crystal  symmetry  system  functional  remark  result
ordered PdNiSi0.75Ge0.25  #107  -  PET-OMat-S (machine-learned potential)  -  lowest optical phonon at the zone centre (negative if imaginary) 89.06 cm⁻¹
Tl2SnF6  Fm-3m  -  r2SCAN  -  electron effective mass 0.64 electron masses
VMo3S7Se  #8  under uniaxial strain of -3% in the [001] direction  r2SCAN+D3(BJ)  -  longest distance from Se to its first shell of neighbours 2.517 Å; mean transverse strain 0.611 %
yttrium cobalt nickel silicide Y2CoNi4Si3  #115  under uniaxial strain of -1% in the [100] direction  SOGGA  -  density of states within about 0.2 eV of the Fermi level 0.822 states/eV per atom; spin polarisation near the Fermi level -21.22 %; largest spin moment on one atom 1.482 μB; energy relative to the unstrained cell 0.832 meV/atom; uniaxial stress, positive in tension -1.432 GPa
ordered AlTa0.5Nb0.5O4  #3  -  PBEsol  -  volume 10.0 Å³ per atom
MgIn2Se2Te2  #5  -  OFR2  doubtful  hole mass (harmonic mean over directions) 0.325 m_e
Y3Co2Sn4 intermetallic  #174  -  r2SCAN+rVV10  -  density of states within about 0.2 eV of the Fermi level 0.288 states/eV per atom
C2H8MgN2O4Se2  #14  P = 8 GPa  r2SCAN+D3(BJ)  doubtful  hole mass (harmonic mean over directions) 5.638 m_e